Computed values

formula & symmetry & system & theory & energy of cleavage [J/m^2] \\
\hline
Ge2NBr & Pmn21 & sheet, 1 layer & rVV10 & 0.3 \\